Simulation summary

With DFT (r2SCAN), we obtain for an O atom (bonded to 3 In; 3.41 Å from the defect) at interstitial H (charge -1; as H on metal; nearest metals Ga at 1.8 Å, In at 2.0 Å, Zn at 2.3 Å, Ga at 2.9 Å and In at 3.2 Å) in amorphous InGaZnO4 (remark: not checked against measurements; a learned potential made the glass; usually not the lowest form at this charge; includes a lasting rearrangement of the glass; without the cell's charged background, about 0.2 eV higher per unit of positive charge; with the core hole its sign may differ) an initial-state O 1s binding-energy shift (relative to its element's mean in the defect-free film) of -0.81 eV and an initial-state O 1s binding-energy shift (relative to the same atom without the defect) of 0.07 eV.